HSE predicts that Ge replacing Al next to H in an interstitial position (Ge$_\text{Al}$–H$_\text{i}$) in wurtzite aluminium nitride (charge -1, spin 1/2, about Cs symmetry, nucleus: H with 1 Ge at 1.66 Å and 2 Al at 1.85 Å, part of the defect, 1.66 Å from the atom with the most spin) (remark: this charge is never the stable one) has a principal ¹H hyperfine value (smallest in size) of -0.57 MHz, a principal ¹H hyperfine value (middle in size) of -0.71 MHz and a principal ¹H hyperfine value (largest in size) of 7.02 MHz.